Simulation summary

| crystal | system | functional | remark | result |
|---|---|---|---|---|
| exchange reaction RhCl(CO)2(g) + SiH2I2(g) → RhI(CO)2(g) + SiH2ClI(g) | - | transition-state theory with Eckart tunneling on PBE0-D3(BJ)//ωB97X-D3(BJ) | not checked against measurements; overstated, as the saddle lies below the reactants | log₁₀ of the rate coefficient in cm³ molecule⁻¹ s⁻¹ at 100 °C in the high-pressure limit -9.7; log₁₀ of the rate coefficient in cm³ molecule⁻¹ s⁻¹ at 200 °C in the high-pressure limit -9.7; log₁₀ of the rate coefficient in cm³ molecule⁻¹ s⁻¹ at 300 °C in the high-pressure limit -10.3; log₁₀ of the rate coefficient in cm³ molecule⁻¹ s⁻¹ at 400 °C in the high-pressure limit -11.1 |
| the gas-phase protolysis MoO2Cl2 + (CH3)2NNH2 → MoO2(CH3N(CH3)NH)Cl + HCl | - | transition-state theory with Eckart tunneling on r2SCAN-D4//ωB97X-D3(BJ) | the same calculation in ωB97M-V missed its lab check on rates | log₁₀ of the rate coefficient in cm³ molecule⁻¹ s⁻¹ at 100 °C in the high-pressure limit -16.2; log₁₀ of the rate coefficient in cm³ molecule⁻¹ s⁻¹ at 200 °C in the high-pressure limit -16.1; log₁₀ of the rate coefficient in cm³ molecule⁻¹ s⁻¹ at 300 °C in the high-pressure limit -16.0; log₁₀ of the rate coefficient in cm³ molecule⁻¹ s⁻¹ at 400 °C in the high-pressure limit -15.9 |
| the gas-phase silylation Pt(MeCp)(CH3)3 + Si2H6 → Pt(MeCp)(SiH3)(CH3)2 + SiH3CH3 | - | transition-state theory with Eckart tunneling on PBE0-D3(BJ)//ωB97X-D3(BJ) | not checked against measurements; part of the path wasn't followed, so the barrier may be higher; a far lower saddle may exist | log₁₀ of the rate coefficient in cm³ molecule⁻¹ s⁻¹ at 100 °C in the high-pressure limit -36.9; log₁₀ of the rate coefficient in cm³ molecule⁻¹ s⁻¹ at 200 °C in the high-pressure limit -32.6; log₁₀ of the rate coefficient in cm³ molecule⁻¹ s⁻¹ at 300 °C in the high-pressure limit -29.8; log₁₀ of the rate coefficient in cm³ molecule⁻¹ s⁻¹ at 400 °C in the high-pressure limit -27.7 |
| gas-phase reaction Al(CH3CH(CH3)O)(CH3)2 + cyclo[NHSiH2NHSiH2] → Al(NHSiH2NHSiH2CH3)(CH3CH(CH3)O)(CH3) | second reactant: a molecular model of a silazane ring of two Si; surface modeled: silicon nitride | transition-state theory with Eckart tunneling on PBE0-D3(BJ)//ωB97X-D3(BJ) | not checked against measurements; a structure keeps a stray imaginary mode; overstated, as the saddle lies below the reactants | log₁₀ of the rate coefficient in cm³ molecule⁻¹ s⁻¹ at 100 °C in the high-pressure limit -12.5; log₁₀ of the rate coefficient in cm³ molecule⁻¹ s⁻¹ at 200 °C in the high-pressure limit -13.4; log₁₀ of the rate coefficient in cm³ molecule⁻¹ s⁻¹ at 300 °C in the high-pressure limit -13.9; log₁₀ of the rate coefficient in cm³ molecule⁻¹ s⁻¹ at 400 °C in the high-pressure limit -14.3 |
| gas-phase reaction Si(CH3)3(NHSi(CH3)3) + cyclo[OSiH2OSiH2OSiH2OSiH2] → Si(CH3)3(NHSiH2OSiH2OSiH2OSiH2OSi(CH3)3) | second reactant: a molecular model of a siloxane ring of four Si; surface modeled: silica | transition-state theory with Eckart tunneling on PW6B95-D3(BJ)//ωB97X-D3(BJ) | not checked against measurements | log₁₀ of the rate coefficient in cm³ molecule⁻¹ s⁻¹ at 100 °C in the high-pressure limit -33.1; log₁₀ of the rate coefficient in cm³ molecule⁻¹ s⁻¹ at 200 °C in the high-pressure limit -29.9; log₁₀ of the rate coefficient in cm³ molecule⁻¹ s⁻¹ at 300 °C in the high-pressure limit -27.7; log₁₀ of the rate coefficient in cm³ molecule⁻¹ s⁻¹ at 400 °C in the high-pressure limit -26.2 |
| gas-phase reaction Si(CH3)3(NHSi(CH3)3) + Si(OH)(NH2)3 → Si(CH3)3(OSi(NH2)3) + Si(CH3)3(NH2) | second reactant: a molecular model of a silanol on nitride; surface modeled: silicon nitride | transition-state theory with Eckart tunneling on PBE0-D3(BJ)//ωB97X-D3(BJ) | not checked against measurements | log₁₀ of the rate coefficient in cm³ molecule⁻¹ s⁻¹ at 100 °C in the high-pressure limit -29.1; log₁₀ of the rate coefficient in cm³ molecule⁻¹ s⁻¹ at 200 °C in the high-pressure limit -26.6; log₁₀ of the rate coefficient in cm³ molecule⁻¹ s⁻¹ at 300 °C in the high-pressure limit -25.0; log₁₀ of the rate coefficient in cm³ molecule⁻¹ s⁻¹ at 400 °C in the high-pressure limit -23.9 |
| gas-phase ligand-exchange reaction of MoO2Cl2 with SiH3N(CH3)2 to form MoO2(N(CH3)2)Cl and SiH3Cl | - | transition-state theory with Eckart tunneling on PBE0-D3(BJ)//ωB97X-D3(BJ) | not checked against measurements | log₁₀ of the rate coefficient in cm³ molecule⁻¹ s⁻¹ at 100 °C in the high-pressure limit -18.7; log₁₀ of the rate coefficient in cm³ molecule⁻¹ s⁻¹ at 200 °C in the high-pressure limit -18.2; log₁₀ of the rate coefficient in cm³ molecule⁻¹ s⁻¹ at 300 °C in the high-pressure limit -17.8; log₁₀ of the rate coefficient in cm³ molecule⁻¹ s⁻¹ at 400 °C in the high-pressure limit -17.5 |
| WF6 + SiH2 → W(SiH2F)F5 (insertion, gas phase) | - | transition-state theory with Eckart tunneling on CCSD(T)//ωB97X-D3(BJ) | the same calculation in ωB97M-V missed its lab check on rates; may be far slower at low pressure; its basis overbinds saddles with such heavy atoms, so the barrier is probably too low | log₁₀ of the rate coefficient in cm³ molecule⁻¹ s⁻¹ at 100 °C in the high-pressure limit -15.4; log₁₀ of the rate coefficient in cm³ molecule⁻¹ s⁻¹ at 200 °C in the high-pressure limit -14.8; log₁₀ of the rate coefficient in cm³ molecule⁻¹ s⁻¹ at 300 °C in the high-pressure limit -14.3; log₁₀ of the rate coefficient in cm³ molecule⁻¹ s⁻¹ at 400 °C in the high-pressure limit -14.0 |
| gas-phase oxygen transfer Ru(PhEt) + N2O → RuO(PhEt) + N2 | PhEt: ethylbenzene | transition-state theory with Eckart tunneling on PW6B95-D3(BJ)//ωB97X-D3(BJ) (ωB97X-V for some structures) | the same calculation in ωB97M-V missed its lab check on rates; a lower saddle may exist; needs a change of spin, so may be far slower; overstated, as the saddle lies below the reactants | log10 of the high-pressure-limit rate constant (cm³ molecule⁻¹ s⁻¹) for the triplet pathway at 100 °C -12.2; log10 of the high-pressure-limit rate constant (cm³ molecule⁻¹ s⁻¹) for the triplet pathway at 200 °C -12.7; log10 of the high-pressure-limit rate constant (cm³ molecule⁻¹ s⁻¹) for the triplet pathway at 300 °C -12.9; log10 of the high-pressure-limit rate constant (cm³ molecule⁻¹ s⁻¹) for the triplet pathway at 400 °C -13.1 |
| the gas-phase reaction CH3CH2SH + cyclo[NHSiH2NHSiH2] → CH3CH2SSiH2NHSiH2NH2 | second reactant: a molecular model of a silazane ring of two Si; surface modeled: silicon nitride | transition-state theory with Eckart tunneling on PBE0-D3(BJ)//ωB97X-D3(BJ) | not checked against measurements; a structure keeps a stray imaginary mode | log₁₀ of the rate coefficient in cm³ molecule⁻¹ s⁻¹ at 100 °C in the high-pressure limit -24.7; log₁₀ of the rate coefficient in cm³ molecule⁻¹ s⁻¹ at 200 °C in the high-pressure limit -22.8; log₁₀ of the rate coefficient in cm³ molecule⁻¹ s⁻¹ at 300 °C in the high-pressure limit -21.5; log₁₀ of the rate coefficient in cm³ molecule⁻¹ s⁻¹ at 400 °C in the high-pressure limit -20.6 |
| homogeneous gas-phase protolytic reaction between Zn(C2H5)2 and HCOOH producing Zn(C2H5)(HCOO) and C2H6 | - | transition-state theory with Eckart tunneling on PW6B95-D3(BJ)//ωB97X-D3(BJ) | the same calculation in ωB97M-V missed its lab check on rates | log₁₀ of the rate coefficient in cm³ molecule⁻¹ s⁻¹ at 100 °C in the high-pressure limit -15.4; log₁₀ of the rate coefficient in cm³ molecule⁻¹ s⁻¹ at 200 °C in the high-pressure limit -15.3; log₁₀ of the rate coefficient in cm³ molecule⁻¹ s⁻¹ at 300 °C in the high-pressure limit -15.2; log₁₀ of the rate coefficient in cm³ molecule⁻¹ s⁻¹ at 400 °C in the high-pressure limit -15.1 |
| exchange reaction SiF4(g) + Al(C2H5)3(g) → SiF3CH2CH3(g) + Al(C2H5)2F(g) | - | transition-state theory with Eckart tunneling on r2SCAN-D4//ωB97X-D3(BJ) | not checked against measurements | log₁₀ of the rate coefficient in cm³ molecule⁻¹ s⁻¹ at 100 °C in the high-pressure limit -19.1; log₁₀ of the rate coefficient in cm³ molecule⁻¹ s⁻¹ at 200 °C in the high-pressure limit -18.3; log₁₀ of the rate coefficient in cm³ molecule⁻¹ s⁻¹ at 300 °C in the high-pressure limit -17.7; log₁₀ of the rate coefficient in cm³ molecule⁻¹ s⁻¹ at 400 °C in the high-pressure limit -17.3 |
| gas-phase protolysis Ni(acac)2 + HCl → Ni(acac)Cl + Hacac | Hacac: acetylacetone (enol), acac: acetylacetonate | transition-state theory with Eckart tunneling on r2SCAN-D4//ωB97X-D3(BJ) (ωB97X-V for some structures) | the same calculation in ωB97M-V missed its lab check on rates; a ground state's spin is unsure; overstated, as the saddle lies below the reactants | log₁₀ of the rate coefficient in cm³ molecule⁻¹ s⁻¹ at 100 °C in the high-pressure limit -11.0; log₁₀ of the rate coefficient in cm³ molecule⁻¹ s⁻¹ at 200 °C in the high-pressure limit -10.7; log₁₀ of the rate coefficient in cm³ molecule⁻¹ s⁻¹ at 300 °C in the high-pressure limit -11.0; log₁₀ of the rate coefficient in cm³ molecule⁻¹ s⁻¹ at 400 °C in the high-pressure limit -11.2 |
| gas-phase reaction WCl5 + Si(OOH)(OSiH3)3 → W(OOSi(OSiH3)3)Cl4 + HCl | second reactant: a molecular model of a hydroperoxide; surface modeled: silica | transition-state theory with Eckart tunneling on PBE0-D3(BJ)//ωB97X-D3(BJ) | not checked against measurements; strong spin-orbit coupling is left out | log₁₀ of the rate coefficient in cm³ molecule⁻¹ s⁻¹ at 100 °C in the high-pressure limit -16.4; log₁₀ of the rate coefficient in cm³ molecule⁻¹ s⁻¹ at 200 °C in the high-pressure limit -16.4; log₁₀ of the rate coefficient in cm³ molecule⁻¹ s⁻¹ at 300 °C in the high-pressure limit -16.3; log₁₀ of the rate coefficient in cm³ molecule⁻¹ s⁻¹ at 400 °C in the high-pressure limit -16.3 |
| gas-phase reaction MoO2Br2 + Si(OH)(NH2)3 → MoO(OSi(NH2)3)(OH)Br2 | second reactant: a molecular model of a silanol on nitride; surface modeled: silicon nitride | transition-state theory with Eckart tunneling on ωB97M-V//ωB97X-D3(BJ) | not checked against measurements; another of the model's groups binds in the highest saddle, which may lie too low; part of the path wasn't followed, so the barrier may be higher | log₁₀ of the rate coefficient in cm³ molecule⁻¹ s⁻¹ at 100 °C in the high-pressure limit -18.6; log₁₀ of the rate coefficient in cm³ molecule⁻¹ s⁻¹ at 200 °C in the high-pressure limit -18.3; log₁₀ of the rate coefficient in cm³ molecule⁻¹ s⁻¹ at 300 °C in the high-pressure limit -18.1; log₁₀ of the rate coefficient in cm³ molecule⁻¹ s⁻¹ at 400 °C in the high-pressure limit -17.9 |
| reaction of SiHCl3 with Si2H6 to form SiH3SiCl3 and SiH4 in the gas phase | - | transition-state theory with Eckart tunneling on ωB97M-V//ωB97X-D3(BJ) | not checked against measurements | log₁₀ of the rate coefficient in cm³ molecule⁻¹ s⁻¹ at 100 °C in the high-pressure limit -51.5; log₁₀ of the rate coefficient in cm³ molecule⁻¹ s⁻¹ at 200 °C in the high-pressure limit -43.7; log₁₀ of the rate coefficient in cm³ molecule⁻¹ s⁻¹ at 300 °C in the high-pressure limit -38.6; log₁₀ of the rate coefficient in cm³ molecule⁻¹ s⁻¹ at 400 °C in the high-pressure limit -35.0 |